Ga$_{3}$N$_{2}$As in No. 156, ε$_{biax}$ = +2% in the (10$\bar{1}$0) plane, all other strains zero
functional: PET-MAD-S 1.6 (machine-learned potential)
energy relative to the unstrained cell: 10.67 meV/atom
mean in-plane stress, positive in tension: 5.565 GPa

La$_{2}$PdGa in No. 38
functional: vdW-DF-cx
density of states within about 0.2 eV of the Fermi level: 1.119 states/eV per atom
mean Fermi velocity: 2.330 10⁵ m/s

Ta$_{4}$CO in No. 12
functional: SevenNet-0 (machine-learned potential)
lowest optical phonon at the zone centre (negative if imaginary): 74.68 cm⁻¹

Ti$_{2}$HfMoC$_{4}$ in No. 10
functional: LAK
density of states within about 0.2 eV of the Fermi level: 0.351 states/eV per atom

Ta$_{4}$ON in No. 119
functional: r²SCAN
formation energy: -1.10 eV/atom

B3As2Sb in I-4m2, at 2.5 GPa
functional: GGA-PBEsol
remark: without LO-TO splitting
highest zone-center phonon: 701 cm-1

Sn$_{3}$Si$_{2}$Ge in No. 8
functional: HISS
volume: 27.0 Å³/atom

Pt$_{2}$IrSi$_{3}$ in No. 123
functional: GGA-PBEsol
formation energy: -0.29 eV/atom

MgBeHg$_{2}$S$_{4}$ in No. 121
functional: PET-OMat-S (machine-learned potential)
formation energy: -0.65 eV/atom

ordered Mg$_{0.5}$Zn$_{0.5}$NaF$_{3}$ in No. 225
functional: HSE
formation energy: -2.96 eV/atom

NaScSSe in No. 156
functional: DD-RSH-CAM
calculated band gap: 3.25 eV

NaLaVO$_{4}$ in No. 129
functional: GGA-PBEsol
remark: not the ground state
elastic constant C13: 96.53 GPa
elastic constant C33: 150.2 GPa
elastic constant C44: 48.98 GPa
largest spin moment on one atom: 0.524 μB
Poisson's ratio (Hill average): 0.323
longitudinal speed of sound in a polycrystal: 6.002 km/s